Within TASK, missing O atom with H added, near the boundary of amorphous Al₂O₃ on amorphous InGaZn₄O₇ (0.2 Å into the a-InGaZn₄O₇ from interface 2) (remark: one site in one model; shallow levels aren't counted; the passivant doesn't stay bonded at the defect; includes a wider rearrangement of the stack) is found to have an equilibrium trap charge state with EF at Ev of a-InGaZn₄O₇ of 3 e and a q at EF = E_CBM of amorphous InGaZn₄O₇ of 1 e. the ionizing collision of an electron with a free AlH₂(NH₃) molecule producing AlH(NH₃) + H⁺ + 2e was studied in PBE0-D3(BJ)//ωB97X-D3(BJ) (remark: not checked against measurements), where its reaction threshold energy from thermochemistry at 0 K equals 16.17 eV. Within harmonic transition-state theory on rev-vdW-DF2, the fragmentation of adsorbed Ta(CO)₃ into Ta(CO)₂ and CO adspecies on Al-terminated Al₃Ta(110) (remark: this method missed its lab check on barriers) is found to have a log10 kf(200 °C) in s⁻¹ of -2.8, a log10 kf(300 °C) in s⁻¹ of -0.1, a log10 kf(400 °C) in s⁻¹ of 1.8 and a log10 of the reverse reaction rate per site in s⁻¹ at unit coverages and 300 °C of 7.2. Reacted SiH3(NiPr2) (split into C6H14NSi (on Ru) and 3 × H (on Ru)) on adsorbate-free Ru(0001) (at a coverage of 0.99/nm²) was studied in r2SCAN on r2SCAN+rVV10 geometries (remark: other products may be lower), where its Φ (with adsorbate) equals 4.10 eV. Ge-substituted Hf₀.₂₅Zr₀.₇₅O₂ with the tetragonal P42/nmc structure and an Ge cation fraction of 6.25% (fully relaxed, single Zr₂₃Hf₇Ge₂O₆₄ SQS) was studied in r2SCAN+rVV10 (remark: this method missed its lab check), where its energy difference from the polar Pca2_1 phase, E − E(Pca2_1) equals -8.6 meV per formula unit. Within r2SCAN meta-GGA, an O atom (bonded to 2 In and 1 Ga; 2.74 Å from the defect) at interstitial H (charge -1; as a hydroxyl; nearest metals Zn at 2.6 Å, Zn at 2.6 Å, Ga at 2.6 Å, Ga at 2.6 Å and In at 2.9 Å) in amorphous InGaZnO_x (In/Ga/Zn molar ratio 1/1/2) (remark: not checked against measurements; a learned potential made the glass; metals trap two of the electrons, and in HSE06 such forms are almost never as stable as charge +1; includes a lasting rearrangement of the glass; without the cell's charged background, about 0.2 eV higher per unit of positive charge; with the core hole its sign may differ) is found to have an initial-state ΔBE(O 1s) vs. the O mean in the defect-free film of -0.18 eV and an O 1s binding energy shift without final-state effects, relative to the same atom in the absence of the defect of -0.28 eV. Within r2SCAN+rVV10, a free-standing (010) slab of nonpolar orthorhombic (Pbcn) ZrO₂ with 2 cation layers (5.0 x 5.6 x 5.2 Å reference cell for hkl, uncovered surfaces) (remark: not checked against measurements; the Pbcn crystal isn't quite a minimum; the film left that phase as it relaxed, and what it became depends on the search) is found to have an interlayer spacing between cation layers 1 and 2 (numbered from the surface, averaged over both faces) of 2.709 Å. rutile TiO2 with 1 Ba for Ti and 2 interstitial H in 8 formula units (lowest arrangement found, stress-free, space group Cm, the ideal rutile cell's axes a ≤ b) was studied in DFT-LDA (remark: not checked against measurements; the rutile cell is partly reconstructed), where its lattice parameter a equals 4.854 Å, its b-axis length equals 5.152 Å, its lattice constant c equals 2.957 Å, its cell volume divided by the number of formula units equals 36.22 Å^3 and its largest cell-angle deviation Δθ_max from 90° equals 11.6 degrees. Within r2SCAN with semicore states, an O atom (bonded to 2 In and 1 Ga at 1.83 to 2.13 Å) in low-density a-InGaZnO₄ (ρ = 5.24 g/cm³) (no defects, quench #4) (remark: such values missed their lab check; a learned potential made the glass) is found to have a ¹⁷O QCC (C_Q) of 5.13 MHz. Within B2GP-PLYP-D3(BJ)//ωB97X-D3(BJ), the gas-phase dissociative ionization e⁻ + CBrI → CI⁺ + Br + 2 e⁻ (remark: this method's mean absolute error is over its lab check's limit) is found to have a reaction threshold energy from thermochemistry at 0 K of 11.15 eV. Within r2SCAN meta-GGA, C-substituted Hf₀.₅Zr₀.₅O₂ with the tetragonal P42/nmc structure and an C cation fraction of 6.25% (fully relaxed, single Hf₁₅Zr₁₅C₂O₆₄ SQS) (remark: not checked against measurements; the tetragonal cell is distorted, and is tetragonal only on average) is found to have a pseudocubic short-axis length of 5.092 Å, a median of the three pseudocubic lattice parameters of 5.098 Å and a longest pseudocubic lattice constant of 5.206 Å. An interstitial O atom in zinc-blende GaAs (F-43m, #216) (q = -2, no scattering by free electrons or holes) was studied in HSE06 (partly with r2SCAN force constants) + T-matrix and Boltzmann transport (remark: the same calculation in r2SCAN missed its lab check on dopants that give free carriers; the defect's scattering is probably a little low), where its 300 K lattice thermal conductivity at a defect density of 1E17 cm-3 equals 46.1 W/(m K), its κph (T = 300 K, n_def = 1 × 10¹⁸ cm⁻³) equals 45.5 W/(m K), its κL at 300 K with 1 × 10¹⁹ defects/cm³ equals 40.7 W/(m K), its lattice contribution to the thermal conductivity at 300 K with 1 × 10²⁰ defects per cm³ equals 24.0 W/(m K) and its κ_lat(300 K) at a defect concentration of 1×10²¹ cm⁻³ equals 9.52 W/(m K). Within r2SCAN+rVV10, the reaction Si-Si + HF → Si-F + H-Si of one molecule with one Si-Si bond in amorphous SiO_x (x = 1.75) in a supercell of composition Si₄₀O₇₀ (at one 2.37 Å bond picked for a low transition state, with the attacked Si bonded to 3 O and 1 Si, and the leaving Si to 3 O and 1 Si at angles of 107°, 110° and 112° to the bond, at the transition state) (remark: the glass is a bond-switching model; other bonds change too; the highest of 2 saddles; a higher saddle may lie on the way) is found to have an imaginary wavenumber ν̃‡ with the spectator glass atoms fixed of 796 cm⁻¹, a r(Si_attacked···Si_leaving) of 2.78 Å, a Si–F distance (attacked atom to the molecule's F) of 2.74 Å, a F–H distance (F from the molecule, H the transferred atom) of 1.37 Å and a Si···H distance (leaving atom to transferred atom) of 1.70 Å. Within DD-PBE0, an interstitial O2 molecule in amorphous In-Ga-Zn oxide (In:Ga:Zn = 2:1:3) (at a site beside a void where it rests at charge 0 as a triplet O2 molecule, with O bonded to Zn at 2.32 Å, and O bonded to Zn at 2.35 Å, Fermi level at the conduction band minimum, against O2 gas) (remark: a learned potential made the glass; not checked against measurements, and a related check on crystals missed; without dispersion; one site in one model) is found to have an energy of formation for charge state -1 of 0.77 eV and an energy of formation for charge state -2 of -0.46 eV. Within transition-state theory on r2SCAN+rVV10, the reaction HfCl4 → HfCl3* + Cl* at a full inhibitor layer of aniline (bound by aniline + OH* → C6H6N* + H2O; 4.2 per nm²), less one molecule per cell, on Cu₂O(100) slab with 5.6 bridge-bonded OH per nm² (native Cu oxide model) (surface cell area 1.43 nm², p = 10 Pa) (remark: not checked against measurements; a lower path may exist; from a constrained structure, not a true saddle; the top may be a constrained point on the way into the layer; with estimated vibrations) is found to have an Arrhenius Ea of the reaction from the adsorbed state at 250 °C of 0.78 eV, a log10 of the first-order pre-exponential factor for reaction of the adsorbed species in s⁻¹ at 250 °C of 13.5, a log10 k_fwd (k_fwd in s⁻¹, adsorbed reactant) at 250 °C of 5.9, a decadic logarithm of the reverse reaction rate constant, k in s⁻¹, at 250 °C of 2.3 and a log₁₀ of the forward reaction rate per surface site (s⁻¹) at 250 °C, back reaction ignored of 4.1. Within ωB97M-V/C-PCM//B3LYP-D4 with no outer waters and a literature proton hydration energy, [MoOCl₂(H₂O)₃](aq) + H⁺(aq) + Cl⁻(aq) = [MoCl₃(OH)(H₂O)₂](aq) + H₂O (remark: not checked against measurements, and ωB97M-V/SMD's mean absolute error on binding constants is 8.1 log units) is found to have a base-10 logarithm of the equilibrium constant at 25 °C of -2.9.